First-principles data

* L12 Pt3Sn (space group Pm-3m): DFT-r2SCAN shear modulus 64 GPa, Young's modulus 176 GPa